crystal  symmetry  case  theory  result
TlZnRhI$_6$  P312  on the lattice of TlCdRhI6  HSE06  computed smallest direct gap 2.199 eV
RbTaSe$_2$  P$\bar{6}$m2  -  PET-OMat-S+D3(BJ) (machine-learned potential)  lowest optical phonon at the zone centre (negative if imaginary) 77.10 cm⁻¹; mean lattice thermal conductivity at 300 K 5.723 W/(m K); lattice thermal conductivity across the c axis at 300 K 6.649 W/(m K); lattice thermal conductivity along the c axis at 300 K 3.873 W/(m K); mean lattice thermal conductivity at 300 K with a single isotope of each element 5.857 W/(m K)
ordered In$_{0.25}$Ga$_{0.75}$As  R3m  -  r2SCAN  lowest optical phonon at the zone centre (negative if imaginary) 42.67 cm⁻¹; mean lattice thermal conductivity at 300 K 20.47 W/(m K); lattice thermal conductivity across the c axis at 300 K 22.65 W/(m K); lattice thermal conductivity along the c axis at 300 K 16.11 W/(m K); mean lattice thermal conductivity at 300 K with a single isotope of each element 20.75 W/(m K)
InGa$_4$PSb$_4$  I$\bar{4}$  -  PBEsol  volume 27.6 Å³/atom
La2SbTe  C2/m  -  PET-MAD-S 1.6 (machine-learned potential)  volume 34.5 Å³/atom
ZrIr$_2$Cu  P4/mmm  -  HSE12s  computed band gap 0.00 eV
Mg2Nb2S7  C2/m  -  HSE06  volume 24.8 Å³/atom
Ca5MgS6  C2/m  -  SevenNet-0 (machine-learned potential)  lowest optical phonon at the zone centre (negative if imaginary) 104.4 cm⁻¹